Calculated properties

Crystal  Space group  Method  Volume [Å³ per atom]
K2Ni3O2(AsO4)2  R-3m  r2SCAN+U  16